[PBE+D4] GaTe in P63/mmc, on the lattice of GaSe: density of states within about 0.2 eV of the Fermi level = 0.052 states/eV per atom
[revPBE] MnMoN2 in P63/mmc: theoretical band gap = 0.0 eV
[PBE] Cd2ZnTe3 in P-3m1: volume = 27 Å³ per atom
[r²SCAN+rVV10] LaZnSbS in P4/nmm, -4.5% biaxial strain in the (100) plane: energy relative to the unstrained cell = 14.84 meV/atom, mean in-plane stress, positive in tension = -2.264 GPa
[PET-OMAD-S (machine-learned potential)] AlTaO4 in Cmmm, +1% biaxial strain in the (100) plane: energy relative to the unstrained cell = 3.700 meV/atom, mean in-plane stress, positive in tension = 5.614 GPa
[PBEsol] MnFe2Co2 in Fmmm, -3% biaxial strain in the (001) plane, other dimensions held: net magnetic moment = 1.7 μB per atom
[PBEsol] Cd4Hg2SeTe5 in P3m1: lattice constant a = 4.553 Å, lattice constant c = 22.29 Å, density = 6.506 g/cm³, mean distance to the nearest neighbour = 2.773 Å, shortest distance from Se to its first shell of neighbours = 2.671 Å, longest distance from Se to its first shell of neighbours = 2.718 Å
[revPBE] CdZn3Te4 in Cm: theoretical band gap = 1.2 eV